r²SCAN run on Bi2BrO4Sm (space group P4/mmm, #123) finished: electronic permittivity = 5.42, ionic permittivity = 21.0, refractive index = 2.33, birefringence = 0.180, reflectance below the gap = 0.159, electronic polarisability = 20.3 Å³ per formula unit